When Hg3S2Te in C2 (P1 order with 27% unlike pairs) is calculated with MACE-MPA-0+D3(BJ) (machine-learned potential), the energy relative to the C2 order with 27% unlike pairs is 0.000 meV/atom.